Simulation summary

Li3Ti5N8 (R-3m) was studied in r2SCAN, where its calculated band gap equals 0.00 eV. Within r2SCAN+rVV10, Na2Si2S5 (Cmcm) is found to have a calculated band gap of 3.85 eV.